First-principles data

## K2UO2S2 [C2/m]
DFT-r2SCAN results
⟨q$_{Bader}$⟩(K): 0.85 e
⟨q$_{Bader}$⟩(U): 2.65 e
⟨q$_{Bader}$⟩(O): -1.03 e
⟨q$_{Bader}$⟩(S): -1.15 e

## SrYNi$_2$P$_2$ [P6$_3$/mmc, hexagonal]
DFT-r2SCAN results
⟨q$_{Bader}$⟩(Sr): 1.37 e
⟨q$_{Bader}$⟩(Y): 1.80 e
⟨q$_{Bader}$⟩(Ni): -0.36 e
⟨q$_{Bader}$⟩(P): -1.23 e

## Ag$_2$SnSe$_3$ [Fdd2, orthorhombic]
r2SCAN+rVV10 results
⟨q$_{Bader}$⟩(Ag): 0.31 e
⟨q$_{Bader}$⟩(Sn): 1.24 e
⟨q$_{Bader}$⟩(Se): -0.62 e

## Hf$_2$Ni$_3$AgAl$_2$ [P3m1, trigonal]
DFT-r2SCAN results
⟨q$_{Bader}$⟩(Hf): 1.67 e
⟨q$_{Bader}$⟩(Ni): -1.69 e
⟨q$_{Bader}$⟩(Ag): -1.30 e
⟨q$_{Bader}$⟩(Al): 1.52 e